First-principles data

| compound | space group | system | method | result |
|---|---|---|---|---|
| Ba2AlSb | - | (010) thin film, thickness: approx. 10 Å, indexing: ordered cell, substitution: As for outermost Sb | PBE | work function Φ 2.72 eV |
| LiNi2Sn | Fm-3m | (110) surface, 6.4 Å film | r²SCAN | specific surface energy 1.18 J/m² |
| skippenite (Bi2Se2Te) | - | two-dimensional crystal, N = 2 layers | MACE-MPA-0+D3(BJ) (machine-learned potential) | cleavage energy 0.39 J/m² |
| TiNb3Li4 | Im-3m, no. 229 | - | SevenNet-0 (machine-learned potential) | formation energy per atom 0.55 eV per atom |